Calculated properties

Formula; Case; Method; Remark; low-temperature edge of the ALD window for temperatures scanned from 50 to 400 °C [°C]; top of the ALD temperature window over a 50 to 400 °C sweep [°C]
thermal atomic layer deposition of Ru on Ru(0001) using RuO₄, HI and H₂, pulsed in that order; doses: 10 Pa for 2 s then 100 Pa for 10 s then 100 Pa for 10 s, with 5 s purges; a mean-field microkinetic model on r²SCAN+rVV10//rev-vdW-DF2 (worse than guessing on published processes); this model missed its lab check; 100; 400